An In atom (bonded to 5 O; 3.66 Å from the defect) at an O vacancy (charge 0; the missing O was bonded to 2 In and 2 Zn; nearest metals In at 1.5 Å, Zn at 2.3 Å, In at 2.3 Å, Zn at 3.3 Å and Ga at 3.4 Å) in amorphous InGaZnO4 of low density (5.24 g/cm³) was studied in HSE06 on r2SCAN geometries (remark: such values missed their lab check, which had only other elements; a learned potential made the glass), where its ¹¹⁵In NQCC (C_Q) equals 194 MHz.

one W atom on a free-standing octahedral (1T) PtSe2 monolayer missing one Se atom from the upper face and a nearest Se atom from the lower face was studied in r2SCAN+rVV10 (remark: not checked against measurements; the atom falls into the opening, which then holds it; a hop in from further out wasn't calculated), where its activation energy for penetration of the sheet from the site where it lands equals 0.00 eV.